DFT results

formula  space group  system  functional  remark  calculated energy band gap [eV]
V2MnPd8  C2/m  -  HSE06  -  0.0
CoCu2Al4  -  (100) surface slab, film thickness ~12 Å, plane indexed on the ordered lattice, Sn replacing the outermost Al atoms  PBEsol  -  0.0
Mg2Er  P63/mmc  -  HSE06  -  0.0
K5LiSbAs  R3m  -  HSE06  -  1.0
Sc5ZrRh4 (110) surface  P4/mmm  6.8 Å slab  r²SCAN+SOC  -  0.0
LaTeSe2O  P4/nmm  -  HSE06  -  0.0
WTi2O6 (10-10) surface  P-31m  4.3 Å slab  HSE06  doubtful  0.2
3R-TaS2  R3m  -  HSE06+D3(BJ)  -  0.0
Ca3LaNi8  R3m  -  TM  -  0.0
TiNiSi-type YPdAl (001) surface  -  3.8 Å slab  r2SCAN  -  0.0
Ti3Mo2Pt (010) surface  Cmmm  6.6 Å slab  HSE06  -  0.0
Nb2W3Mo4 (11-20) surface  P-3m1  8.9 Å slab  vdW-DF3-opt2  -  0.0
ScSiTe3  P-31m  -  HSE06+D3  -  1.2
Ni5SiSe2  I4/mmm  isolated sheet, 3 monolayers  HSEsol  -  0.0
Ba3In2Ge2  Immm  -  MS-B86bl  -  0.0
Cd3Se2Te  Imm2  (010) surface, 19.8 Å film  r²SCAN+SOC  -  1.1